Simulation summary

crystal & space group & theory & result \\
\hline
CrV₅ & Cmmm & r2SCAN & net spin moment 0.20 μB/atom \\
ZnCd₄Se₅ & R3m & r2SCAN & density ρ 5.48 g cm⁻³; energy relative to the most stable decomposition products 18 meV atom⁻¹; E_coh per atom 2.60 eV/atom \\
Ni2ZnSi2 & P-3m1 & r2SCAN & density ρ 6.36 g cm⁻³; energy relative to the most stable decomposition products 19 meV atom⁻¹; DOS at EF 0.22 per eV per atom \\
Zr2Te3S3 & Pm & r²SCAN+rVV10 & net spin moment 0.00 μB/atom \\